Simulation summary

According to r²SCAN, a Zn atom (bonded to 3 O and 1 H; to 4 O without the defect; 2.00 Å from the defect) at an O vacancy holding one H (charge +1; as H on metal; the missing O was bonded to 1 In, 1 Ga and 1 Zn; nearest metals Ga at 1.7 Å, Zn at 2.1 Å, In at 2.3 Å, Zn at 2.8 Å and Zn at 3.0 Å) in InGaZnO₄ in the amorphous phase (remark: not checked against measurements; a learned potential made the glass; without the cell's charged background, about 0.2 eV higher per unit of positive charge; with the core hole its sign may differ) has an initial-state ΔBE(Zn 1s) vs. the Zn mean in the defect-free film of 0.84 eV and an initial-state ΔBE(Zn 1s) vs. the same atom without the defect of 0.82 eV.